DFT results

r2SCAN-L gives ordered W0.25Mo0.75Ru3 [P-6m2, hexagonal] a DOS within ~0.4 eV of E_F of 1.020 states/eV per atom. HISS gives BaPt2Ga2 [P4/nmm, tetragonal] a DOS within ~0.4 eV of E_F of 0.418 states/eV per atom. PBEsol gives P substituting for N (site 3 of 3) in HfTa5N6 [P-3m1] (1 in 24) a DOS within ~0.4 eV of E_F of 0.313 states/eV per atom. HSE06 predicts that bismuth incorporated on the silicon sublattice (Bi_{Si}) (next to 4 Hf, 4 Nb and 1 Zr) in HfZrNb2Si2 [I4mm, tetragonal] (1 in 10) has a DOS within ~0.4 eV of E_F of 0.356 states/eV per atom. LDA predicts that ZnSnBi2 [I-42d] has a DOS within ~0.4 eV of E_F of 0.146 states/eV per atom. r2SCAN+rVV10 gives Co2Zr2TiGe4 [Cm, monoclinic] a DOS within ~0.4 eV of E_F of 0.601 states/eV per atom. mBEEF gives Cu2In3GaTe8 [F222, orthorhombic] a DOS within ~0.4 eV of E_F of 0.578 states/eV per atom. r2SCAN+rVV10 predicts that L12 TiAl3 [Pm-3m] has a DOS within ~0.4 eV of E_F of 0.513 states/eV per atom. HSE06 predicts that a neutral nitrogen antisite on the carbon site (N_{C}) in Zr7C2N5 [P-1, triclinic] (28-atom cell) has a DOS within ~0.4 eV of E_F of 0.257 states/eV per atom. mBEEF predicts that gallium incorporated on the aluminum sublattice (Ga_{Al}) (12-fold site) in CoAl4 [I4/mmm, tetragonal] (1 in 36) has a DOS within ~0.4 eV of E_F of 0.404 states/eV per atom. PBEsol gives a neutral gallium vacancy defect (Vac_{Ga}) in AgGa2Se4 [P-42m, tetragonal] (28-atom cell) a DOS within ~0.4 eV of E_F of 0.382 states/eV per atom. PBEsol predicts that ZrTi5Fe4Cu2 [I4/mmm, tetragonal] has a DOS within ~0.4 eV of E_F of 0.856 states/eV per atom and an E_mix (ref. Zr3Fe2Cu and Ti3Fe2Cu, both P4/mmm) of 35.95 meV per atom. r2SCAN gives indium incorporated on the tin sublattice (In_{Sn}) in ordered Sn0.25Ge0.75 [I-42d, tetragonal] (1 in 8) a DOS within ~0.4 eV of E_F of 0.131 states/eV per atom. BEEF-vdW gives hafnium incorporated on the zirconium sublattice (Hf_{Zr}) (15-fold site) in Zr3AlC [Cmcm, orthorhombic] (1 in 18) a DOS within ~0.4 eV of E_F of 0.707 states/eV per atom. r2SCAN predicts that HfNi2B2 [I4/mmm, tetragonal] has a DOS within ~0.4 eV of E_F of 0.511 states/eV per atom. HSE06 predicts that WMoC2 [Imm2] has a DOS within ~0.4 eV of E_F of 0.136 states/eV per atom.